When an atomically thin sheet of WMoS4 is calculated with rSCAN, the electron affinity is 4.3 eV.

When an atomically thin sheet of Ga2Te3 is calculated with PBEsol, the electron affinity is 4.5 eV.

When an atomically thin sheet of CdI2 is calculated with HSE06, the electron affinity is 3.8 eV.

We ran PBEsol on an atomically thin sheet of GeSb2Te4 (uniaxially strained by -2% along a shortest lattice vector) (remark: doubtful) and found that its electron affinity is 4.6 eV.